Calculated properties

Crystal  System  Functional  Remark  Result
bare molybdenum (110) substrate  band of the Mo-O stretch of O bonded to C and three Mo (the higher in wavenumber of 2 such; one mode per cell) at the reacting site before the step OMe* → H2C=O* + H* (earlier: OMe is adsorbed alone), 1.1 nm² cell  DFT-PBEsol  such values missed their lab check in r2SCAN+rVV10  harmonic frequency ω 388 1/cm
gaseous As(NMe2)3  name: tris(dimethylamino)arsine  G0W0@ωB97X-D3(BJ)//ωB97X-D3(BJ)  -  ionization energy of occupied level 13, counted from the highest, degenerate levels grouped 14.9 eV; ionization energy of occupied level 14, counted from the highest, degenerate levels grouped 15.3 eV; ionization energy of occupied level 15, counted from the highest, degenerate levels grouped 15.7 eV; ionization energy of occupied level 16, counted from the highest, degenerate levels grouped 16.0 eV; ionization energy of occupied level 17, counted from the highest, degenerate levels grouped 16.0 eV; ionization energy of occupied level 18, counted from the highest, degenerate levels grouped 18.0 eV